compound  space group  system  theory  remark  result
Sc7InN8  Pmmm  Si-for-N substitution (SiN) (site 2 of 5), on 1 of 16 sublattice sites  DFT (r2SCAN)  doubtful  net spin moment of the cell 0.375 μB; largest spin moment on one atom 0.110 μB
NbW2Mo2S10  Cm  sheet, 2 ML  HSEsol  -  density of states within about 0.2 eV of the Fermi level 0.175 states/eV per atom
NiSn3  P63/m  -  DFT (r2SCAN)  -  energy of formation 0.06 eV/atom
Ti2Ir6B  P4/mmm  -  DFT (r2SCAN)  -  density of states within about 0.4 eV of the Fermi level 0.355 states/eV per atom
MgZnSiO4  Pmc2_1  Li-for-Mg substitution (LiMg), on 1 of 4 sublattice sites  hybrid DFT (HSE06)  doubtful: it includes the strain energy of another functional's geometry  substitution energy 3.52 eV
TaWSi4  C2/m  Ge-for-Si substitution (GeSi) (next to 5 Si, 4 Ta and 1 W), on 1 of 24 sublattice sites  rev-vdW-DF2  doubtful: it includes the strain energy of another functional's geometry  substitution energy 0.66 eV
TaW3S7Te  P1  Cl-for-S substitution (ClS) (site 3 of 7), on 1 of 14 sublattice sites  r²SCAN+rVV10  -  density of states within about 0.4 eV of the Fermi level 0.199 states/eV per atom
Pd2AuCu2  -  (001) film, film thickness ca. 9 Å, Miller indices {110} in the underlying tetragonal lattice, Zn substitution at the outermost Pd positions  hybrid DFT (HSE06)  -  density of states within about 0.2 eV of the Fermi level 0.290 states/eV per atom